Calculated properties

[PBEsol] cubic Mo (Im3̄m, #229), adsorbed S* on the (110) facet, unreconstructed vicinal (5 4 1̄) surface, steps along [11̄1], terrace width 11.5 Å, one S per 8.1 Å of step length, S at a mid-terrace site coordinated to 4 terrace Mo (remark: converged only to about 0.04 eV): change in the work function from the clean surface's = 0.02 eV
[PBEsol] Cu (Fm-3m), adsorbed atomic Si on the (111) surface, unreconstructed, with the B step (close-packed, with a triangular microfacet), on the vicinal (332) surface with terraces 11.7 Å wide, one Si per 7.6 Å of step, with Si in the terrace's middle, in an hcp hollow, bonded to 3 Cu of the terrace (remark: converged only to about 0.04 eV): change in the work function from the clean surface's = 0.02 eV